Calculations on Eu2Ta2O7Cl2 in C2/m with r²SCAN yield a magnitude of CQ(Cl) of 5.89 MHz and a highest nuclear quadrupole resonance frequency of chlorine of 3.13 MHz.